Simulation summary

* orthorhombic NbTiO<sub>4</sub> (#65): r2SCAN density of states within about 0.2 eV of the Fermi level 0.560 states/eV per atom
* hexagonal TaN (tantalum nitride) (#194): SCAN density of states within about 0.2 eV of the Fermi level 0.217 states/eV per atom
* VSi2 (I4/mmm): r2SCAN density of states within about 0.2 eV of the Fermi level 0.392 states/eV per atom, mean Fermi velocity 5.275 10⁵ m/s
* Co2AgCu (R3m), +2% biaxial strain in the (0001) plane: PBEsol density of states within about 0.2 eV of the Fermi level 0.629 states/eV per atom, mean Fermi velocity 4.447 10⁵ m/s, spin polarisation near the Fermi level -50.64 %, largest spin moment on one atom 1.686 μB, energy relative to the unstrained cell 10.54 meV/atom, mean in-plane stress, positive in tension 6.424 GPa
* tetragonal Fe<sub>2</sub>RuNi (#123): PBE (remark: not the ground state; doubtful) density of states within about 0.2 eV of the Fermi level 1.496 states/eV per atom, spin polarisation near the Fermi level -28.18 %
* orthorhombic Ba<sub>3</sub>SrBi<sub>2</sub> (#71), biaxially strained by +1.5% in the (010) plane: LDA density of states within about 0.2 eV of the Fermi level 0.352 states/eV per atom
* cubic perovskite BaRuO3 (Pm-3m), +2% uniaxial strain along [111]: r2SCAN (remark: doubtful) density of states within about 0.2 eV of the Fermi level 0.245 states/eV per atom, largest spin moment on one atom 1.605 μB
* tetragonal MgCuPI (#123): PBE density of states within about 0.2 eV of the Fermi level 0.617 states/eV per atom, mean Fermi velocity 4.203 10⁵ m/s
* orthorhombic PtPd<sub>5</sub>Si<sub>3</sub> (#38), uniaxial [001] strain of +2.25%: LDA (VWN) density of states within about 0.2 eV of the Fermi level 0.204 states/eV per atom
* cubic AgCu<sub>2</sub>Al (#216), at p = 1.5 GPa: PBE density of states within about 0.2 eV of the Fermi level 0.270 states/eV per atom, mean Fermi velocity 12.37 10⁵ m/s
* monoclinic Ag<sub>4</sub>CuInSn<sub>2</sub> (#6), biaxially strained by -3% in the (010) plane: PBE density of states within about 0.2 eV of the Fermi level 0.329 states/eV per atom, mean in-plane stress, positive in tension -1.969 GPa
* WTiS2Se2 (P-6m2), on the lattice of WNbS2Se2: RPBE density of states within about 0.2 eV of the Fermi level 0.199 states/eV per atom
* rhombohedral LuWAs<sub>3</sub> (#167): WC density of states within about 0.2 eV of the Fermi level 0.627 states/eV per atom
* orthorhombic GaSb (gallium antimonide) (#71): PBE density of states within about 0.2 eV of the Fermi level 0.407 states/eV per atom, mean Fermi velocity 12.10 10⁵ m/s, energy relative to the zinc blende structure 191.9 meV/atom
* hexagonal MoRu (#187), biaxially strained by +0.8% in the (0001) plane: LDA density of states within about 0.2 eV of the Fermi level 0.927 states/eV per atom, mean Fermi velocity 4.997 10⁵ m/s, energy relative to the unstrained cell 3.672 meV/atom, mean in-plane stress, positive in tension 4.728 GPa
* AuCu2 (P-3m1): revPBE density of states within about 0.2 eV of the Fermi level 0.296 states/eV per atom, mean Fermi velocity 10.90 10⁵ m/s
* ordered W₀.₅Mo₀.₅PI (P6̄m2): MS2 density of states within about 0.2 eV of the Fermi level 0.630 states/eV per atom
* 1T-platinum diselenide, in the PtS<sub>2</sub> lattice: r2SCAN+rVV10 density of states within about 0.2 eV of the Fermi level 0.200 states/eV per atom, mean Fermi velocity 4.056 10⁵ m/s, shear modulus (Hill average) 41.58 GPa, Young's modulus (Hill average) 108.0 GPa, elastic constant C11 241.1 GPa, elastic constant C12 103.3 GPa
* rhombohedral AuAlNCl (#160): PBE density of states within about 0.2 eV of the Fermi level 0.527 states/eV per atom, mean Fermi velocity 2.069 10⁵ m/s
* tetragonal TiNbC<sub>2</sub> (#123): LDA (VWN)+SOC density of states within about 0.2 eV of the Fermi level 0.330 states/eV per atom, mean Fermi velocity 6.269 10⁵ m/s
* orthorhombic Co<sub>2</sub>Ni<sub>3</sub>Al<sub>5</sub> (#65): PBE density of states within about 0.2 eV of the Fermi level 0.466 states/eV per atom
* PbZnSTe (P4/mmm): PBEsol density of states within about 0.2 eV of the Fermi level 0.339 states/eV per atom, mean Fermi velocity 5.633 10⁵ m/s
* PdPt2NiSi2 (R-3m): LDA density of states within about 0.2 eV of the Fermi level 0.483 states/eV per atom
* orthorhombic Re<sub>2</sub>FeCu (#25), uniaxial [001] strain of -3.6%: PBEsol density of states within about 0.2 eV of the Fermi level 0.810 states/eV per atom, mean Fermi velocity 3.516 10⁵ m/s, spin polarisation near the Fermi level -2.88 %, largest spin moment on one atom 1.519 μB